Computed values

Hf3ZrN2 in P-3m1 by r²SCAN => interband imaginary permittivity ε″ at 3 eV 10, interband imaginary permittivity ε″ at 5 eV 7.1
YAu2InGa in P4/nmm by r²SCAN => interband imaginary permittivity ε″ at 0.5 eV 55, interband imaginary permittivity ε″ at 0.75 eV 33, interband imaginary permittivity ε″ at 1 eV 21, interband imaginary permittivity ε″ at 1.25 eV 14, interband imaginary permittivity ε″ at 1.5 eV 15, interband imaginary permittivity ε″ at 2 eV 13
AgMnSe2 in P-3m1 by r²SCAN => interband imaginary permittivity ε″ at 0.5 eV 59, interband imaginary permittivity ε″ at 0.75 eV 35, interband imaginary permittivity ε″ at 1 eV 11, interband imaginary permittivity ε″ at 1.25 eV 7.7, interband imaginary permittivity ε″ at 1.5 eV 4.7, interband imaginary permittivity ε″ at 2 eV 3.9
Ba2Pd4InGe3 in P-4m2 by r²SCAN => interband imaginary permittivity ε″ at 0.5 eV 90, interband imaginary permittivity ε″ at 0.75 eV 50, interband imaginary permittivity ε″ at 1 eV 34, interband imaginary permittivity ε″ at 1.25 eV 24, interband imaginary permittivity ε″ at 1.5 eV 21, interband imaginary permittivity ε″ at 2 eV 13
VPd5P in P4/mmm by r²SCAN => interband imaginary permittivity ε″ at 0.5 eV 41, interband imaginary permittivity ε″ at 0.75 eV 30, interband imaginary permittivity ε″ at 1 eV 26, interband imaginary permittivity ε″ at 1.25 eV 30, interband imaginary permittivity ε″ at 1.5 eV 34, interband imaginary permittivity ε″ at 2 eV 32
Ir4PdGa5 in P4/mmm by r²SCAN => interband imaginary permittivity ε″ at 3 eV 11, interband imaginary permittivity ε″ at 5 eV 7.9
ScAg2Au in Pmmn by r²SCAN => interband imaginary permittivity ε″ at 0.5 eV 73, interband imaginary permittivity ε″ at 0.75 eV 32, interband imaginary permittivity ε″ at 1 eV 25, interband imaginary permittivity ε″ at 1.25 eV 23, interband imaginary permittivity ε″ at 1.5 eV 18, interband imaginary permittivity ε″ at 2 eV 17
NbBi2 in I4/mcm by r²SCAN+rVV10 => interband imaginary permittivity ε″ at 3 eV 26, interband imaginary permittivity ε″ at 5 eV 10
Pt12ZnSn3 in P4/mmm by r²SCAN => interband imaginary permittivity ε″ at 3 eV 18, interband imaginary permittivity ε″ at 5 eV 7.3
Mg4Sn3 in Immm by r²SCAN => interband imaginary permittivity ε″ at 3 eV 12, interband imaginary permittivity ε″ at 5 eV 2.4
La8RuIn2 in C2/m by r²SCAN => interband imaginary permittivity ε″ at 0.5 eV 69, interband imaginary permittivity ε″ at 0.75 eV 53, interband imaginary permittivity ε″ at 1 eV 42, interband imaginary permittivity ε″ at 1.25 eV 35, interband imaginary permittivity ε″ at 1.5 eV 32, interband imaginary permittivity ε″ at 2 eV 24
La2CuGeN in P21/m by r²SCAN => interband imaginary permittivity ε″ at 3 eV 9.3, interband imaginary permittivity ε″ at 5 eV 8.6
Sn2Ge4Te7 in R-3m by r²SCAN+rVV10 => interband imaginary permittivity ε″ at 0.5 eV 65, interband imaginary permittivity ε″ at 0.75 eV 22, interband imaginary permittivity ε″ at 1 eV 6.7, interband imaginary permittivity ε″ at 1.25 eV 5.3, interband imaginary permittivity ε″ at 1.5 eV 14, interband imaginary permittivity ε″ at 2 eV 50
YHg3 in P63/mmc by r²SCAN => interband imaginary permittivity ε″ at 0.5 eV 104, interband imaginary permittivity ε″ at 0.75 eV 60, interband imaginary permittivity ε″ at 1 eV 47, interband imaginary permittivity ε″ at 1.25 eV 33, interband imaginary permittivity ε″ at 1.5 eV 26, interband imaginary permittivity ε″ at 2 eV 13
YPt9Sn2 in P4/mmm by r²SCAN => interband imaginary permittivity ε″ at 0.5 eV 20, interband imaginary permittivity ε″ at 0.75 eV 25, interband imaginary permittivity ε″ at 1 eV 30, interband imaginary permittivity ε″ at 1.25 eV 37, interband imaginary permittivity ε″ at 1.5 eV 33, interband imaginary permittivity ε″ at 2 eV 33
SrAu3Sb in Cmcm by r²SCAN+rVV10 => interband imaginary permittivity ε″ at 3 eV 8.3, interband imaginary permittivity ε″ at 5 eV 5.7
Ca2Au7Ge2 in C2/m by r²SCAN => interband imaginary permittivity ε″ at 0.5 eV 79, interband imaginary permittivity ε″ at 0.75 eV 56, interband imaginary permittivity ε″ at 1 eV 47, interband imaginary permittivity ε″ at 1.25 eV 32, interband imaginary permittivity ε″ at 1.5 eV 24, interband imaginary permittivity ε″ at 2 eV 15
Ba3Mg in P4/mmm by r²SCAN => interband imaginary permittivity ε″ at 0.5 eV 31, interband imaginary permittivity ε″ at 0.75 eV 24, interband imaginary permittivity ε″ at 1 eV 24, interband imaginary permittivity ε″ at 1.25 eV 19, interband imaginary permittivity ε″ at 1.5 eV 14, interband imaginary permittivity ε″ at 2 eV 7.4
MgAlGe in Pnma by r²SCAN => interband imaginary permittivity ε″ at 0.5 eV 64, interband imaginary permittivity ε″ at 0.75 eV 66, interband imaginary permittivity ε″ at 1 eV 50, interband imaginary permittivity ε″ at 1.25 eV 37, interband imaginary permittivity ε″ at 1.5 eV 30, interband imaginary permittivity ε″ at 2 eV 23
Ni2PtZn in P4/mmm by r²SCAN => interband imaginary permittivity ε″ at 0.5 eV 50, interband imaginary permittivity ε″ at 0.75 eV 48, interband imaginary permittivity ε″ at 1 eV 47, interband imaginary permittivity ε″ at 1.25 eV 32, interband imaginary permittivity ε″ at 1.5 eV 32, interband imaginary permittivity ε″ at 2 eV 21
antiperovskite Mn3PdN in Pm-3m by r²SCAN => interband imaginary permittivity ε″ at 0.5 eV 45, interband imaginary permittivity ε″ at 0.75 eV 26, interband imaginary permittivity ε″ at 1 eV 27, interband imaginary permittivity ε″ at 1.25 eV 26, interband imaginary permittivity ε″ at 1.5 eV 17, interband imaginary permittivity ε″ at 2 eV 15
La2Cu4GaAl3 in P-4m2 by r²SCAN => interband imaginary permittivity ε″ at 0.5 eV 67, interband imaginary permittivity ε″ at 0.75 eV 39, interband imaginary permittivity ε″ at 1 eV 30, interband imaginary permittivity ε″ at 1.25 eV 23, interband imaginary permittivity ε″ at 1.5 eV 16, interband imaginary permittivity ε″ at 2 eV 13
Ca2CuSn in P4/mmm by r²SCAN => interband imaginary permittivity ε″ at 3 eV 8.7, interband imaginary permittivity ε″ at 5 eV 4.7
CaLaAu4 in I-4m2 by r²SCAN => interband imaginary permittivity ε″ at 3 eV 5.8, interband imaginary permittivity ε″ at 5 eV 7.2